Simulation summary

Within r²SCAN, apatite-type Sr10(PO4)6S is found to have a rms displacement at 298 K (S, c) of 0.115 Å and a rms displacement at 298 K (S, perpendicular to c) of 0.088 Å.

In2VO5 in Pna21 was studied in r²SCAN+U, where its rms displacement at 298 K (In, a) equals 0.075 Å, its rms displacement at 298 K (In, b) equals 0.069 Å, its rms displacement at 298 K (In, c) equals 0.063 Å, its rms displacement at 298 K (V, a) equals 0.065 Å, its rms displacement at 298 K (V, b) equals 0.066 Å and its rms displacement at 298 K (V, c) equals 0.051 Å.

K2VAs2 in Ibam was studied in r²SCAN+rVV10, where its rms displacement at 298 K (As, a) equals 0.145 Å, its rms displacement at 298 K (As, b) equals 0.138 Å and its rms displacement at 298 K (As, c) equals 0.113 Å.

In4Se3 in Pnnm was studied in r²SCAN+rVV10, where its rms displacement at 298 K (In, a) equals 0.140 Å, its rms displacement at 298 K (In, b) equals 0.146 Å, its rms displacement at 298 K (In, c) equals 0.144 Å, its rms displacement at 298 K (Se, a) equals 0.130 Å, its rms displacement at 298 K (Se, b) equals 0.131 Å and its rms displacement at 298 K (Se, c) equals 0.108 Å.